r2SCAN+U gives Li2NiW2O8 (P-1) (at 300 kelvin) a force from third-order IFCs as % of that from second-order IFCs at classical thermal displacements of 15, a % of heat-carrying phonon scattering from 4ph processes of 7 and a percent of lattice heat conduction due to interband phonon tunneling of 7.
r2SCAN+rVV10 predicts that Cu2BeGeTe4 (I-4) (at 300 kelvin) has a force from third-order IFCs as % of that from second-order IFCs at classical thermal displacements of 20, a % of heat-carrying phonon scattering from 4ph processes of 13 and a percent of lattice heat conduction due to interband phonon tunneling of 0.00.